Simulation summary

formula & space group & method & calculated minimum direct band gap (G0W0+SOC) [eV] & calculated minimum direct gap minus fundamental gap from G0W0 with spin-orbit coupling [eV] \\
\hline
Zr3GeO8 & I-42m, no. 121 & G₀W₀@r²SCAN (with r²SCAN's spin-orbit coupling added) & 6.34 & 0.19 \\